Computed values

Al₂MgGe₃ (I4₁/amd) / DFT-r2SCAN / E_f 0.2 eV/atom
Pt₂PdFe₃ (Cmmm) / r²SCAN+rVV10 / net magnetization 1.8 μB per atom
Rb2Li2ZrTe4 (Ibam) / DFT-r2SCAN / clamped-ion dielectric permittivity ε(∞) 4.58 / min. optical phonon freq. 31 cm-1 / top of the phonon spectrum at Γ with the LO–TO correction applied 331 cm-1 / maximum principal refractive index n_max 2.23 / largest principal Born effective charge of Zr 2.93 e
Ag2TaNbO6 (P21/c) / DFT-r2SCAN / mass density 7.99 g/cm^3 / energy above the lowest-energy combination of other phases 10 meV atom⁻¹ / cohesive energy 5.87 eV/atom
matlockite lead chlorofluoride / DFT-HSE06 / low-frequency dielectric constant 78
ordered Rb₀.₅K₀.₅Cl (Fm3̄m) / DFT-HSE06 / computed energy gap 6.5 eV
In₉Ni₂Cs (P6/mmm) / DFT-r2SCAN / average volume per atom 25 Å^3/atom
SnInCo₃S₂ (R3̄m) / DFT-HSE06 / computed direct gap E_g^dir 0.83 eV
Rh₂SrO₄ (P2₁/m), temperature: 300 / Boltzmann equation in PET-MAD, on a structure that the potential relaxed and DFT didn't / average lattice thermal conductivity at 300 K from the Boltzmann transport equation with a machine-learned potential 19.95 W m-1 K-1 / κ_L along the highest-κ_L direction (BTE, MLIP, 300 K) 25.90 W m-1 K-1 / lowest principal lattice thermal conductivity (LTC) at 300 K from a phonon BTE calculation with a machine learning potential (MLP) 10.1 W m-1 K-1 / ratio of maximum to minimum directional lattice thermal conductivity at 300 K from the Boltzmann transport equation with a machine learning interatomic potential 2.56 / κ_L,avg (300 K, isotopically pure, BTE, MLIP) 20.05 W m-1 K-1 / mean frequency-normalised phonon linewidth at 300 K from MLIP-based Boltzmann transport 0.6 %
Nb₃AsTeI₅ (Pm) / DFT (LDA) / mass density 5.95 g/cm^3 / total DOS at the Fermi energy 0.41 per eV per atom
GaTeCl (Pmn2₁) / DFT-HSE06 / computed direct gap E_g^dir 3.37 eV
BaPd2P2 (P4/mmm) / DFT-PBEsol / average volume per atom 20 Å^3/atom